[DFT-HSE06] β-Si3N4 (P63/m), C on Si's site next to a vacancy of Si, charge 0, spin 1, about C1 symmetry, nucleus: N with 2 Si at 1.63 to 1.64 Å, 2.97 Å from the atom with the most spin (remark: the ground state is unsure): a_iso(¹⁴N) = 7.35 MHz, dipolar hyperfine coupling T of ¹⁴N (A∥ = A_iso + 2T) = 2.07 MHz, CQ(¹⁴N) = -0.96 MHz, η = 0.38, ∫(ρ↑ − ρ↓) dV over the atom's Voronoi cell = 0.085 electrons, s-projected spin magnetization within the atom's PAW sphere = 0.006 electrons